Computed values

crystal  system  method  remark  result
gas-phase reaction Al(iPr-amd)(C2H5)2 → AlH(iPr-amd)(C2H5) + C2H4  iPr-amd: N,N'-diisopropylacetamidinate  ωB97M(2)//PBE0-D3(BJ)  the same calculation in ωB97M-V missed its lab check on main-group barriers  ΔH‡_298 (single step) 217.1 kJ/mol
gas-phase oxidative addition of CH3CH2I to Rh(CH2CHCH2)(CO) to form Rh(CH2CHCH2)(C2H5)I(CO)  -  ωB97M-V//ωB97X-D3(BJ)  this method missed its lab check on activation energies; backside and radical paths weren't searched  activation enthalpy at 298 K relative to the separated reactants on the singlet surface -30.0 kJ/mol
the gas-phase reaction SiH3(SiMe3) → SiH2 + SiHMe3  -  ωB97M(2)//ωB97M-V  the same calculation in ωB97M-V missed its lab check; the saddle lies below the separated products  ΔH^‡(298 K), single step 161.2 kJ/mol
gas-phase oxidative addition Ir(EtCp) + H2O → IrH(EtCp)(OH)  -  CCSD(T)//ωB97X-D3(BJ)  the same calculation in ωB97M-V missed its lab check on activation energies; strong spin-orbit coupling is left out; its basis overbinds saddles with such heavy atoms, so the barrier is probably too low  activation enthalpy at 298 K relative to the separated reactants on the singlet surface -76.3 kJ/mol